Calculations on Zr<sub>2</sub>AlN MAX phase with r²SCAN with the coupling to phonons yield a γ (r2SCAN) of 4.85 mJ/(mol K²).

Calculations on ZrCuGe<sub>2</sub> (space group P4/nmm) with r2SCAN meta-GGA yield a compression modulus of 126 GPa.

Calculations on Ca<sub>4</sub>Ta<sub>2</sub>O<sub>9</sub> (space group P-3c1) with r2SCAN meta-GGA yield an aa component of the lattice thermal conductivity tensor at 300 K (BTE with r2SCAN force constants) of 4.72 W/mK, a κ<sub>L</sub> along b at 300 K (r2SCAN, phonon BTE) of 4.72 W/mK, a phonon thermal conductivity along the c axis at 300 K from r2SCAN Boltzmann transport calculations of 5.08 W/mK, a phonon MFP at 50% of cumulative κ<sub>L</sub> at 300 K from the Boltzmann transport equation with r2SCAN of 43.5 nm, an isotope-pure κ<sub>ph</sub> at T = 300 K, averaged over directions (BTE, r2SCAN) of 4.89 W/mK and a four-phonon scattering rate of heat-carrying phonons normalized to their total rate at 300 K (Boltzmann equation, r2SCAN functional) of 4.1 %.

With r²SCAN's bands fitted to HSE06's (with spin-orbit coupling), we obtain for CdAlBiTe (space group Pca2<sub>1</sub>) (temperature: 300, bands: hse06, carriers: electrons, doping: 19) a band-gap energy of the bands employed, from HSE06 with spin-orbit coupling (SOC) of 0.45 eV.

Calculations on GdNiAl<sub>2</sub> (space group Cmcm) (gap: HSE06, wavelength: 193, period: 100, width: 30, height: 150) with an index that was given by hand (remark: with an index that was given by hand) yield a polarization extinction ratio (PER) of the wire grid at 193 nm of 7.1 dB, a wire grid polarizer transmission (193 nm) of 24 %, an index of refraction of the film at 193 nm of 0.78 and a 193 nm k value of the film of 1.79.

With r2SCAN meta-GGA, we obtain for PdAu<sub>3</sub> (space group I4/mmm) a r.m.s. velocity on the Fermi surface of 10.56 10⁵ m/s, a plasma frequency ω<sub>p</sub> along a of 7.03 eV, an ω<sub>p</sub>,b of 7.03 eV and an ω<sub>p</sub>,c of 7.32 eV.

With r²SCAN+rVV10, we obtain for CsHg3Bi (space group Cmcm) a compression modulus of 29 GPa.

Calculations on ordered ScSe<sub>0.8</sub>S<sub>0.2</sub> (space group I4/m) with r2SCAN meta-GGA yield a compression modulus of 86 GPa.